First-principles data

RPBE//rev-vdW-DF2 run on Ru(C2H5)(CO)2* → Ru(CO)2* + C2H5* on Ru(10-11) (remark: the barrier may be far too high, as the path may not begin at the reactant's lowest pose) finished: E_TS − E_IS, with the adsorbed reactant as initial state = 0.55 eV
RPBE//rev-vdW-DF2 run on CH3C(CH2)NC(ads) → CH2C(CH2)NC(ads) + H(ads) on NiSi(111) with mixed Ni/Si termination (remark: the surface itself rearranges; the barrier may be far too high, as the path may not begin at the reactant's lowest pose) finished: E_TS − E_IS, with the adsorbed reactant as initial state = 1.34 eV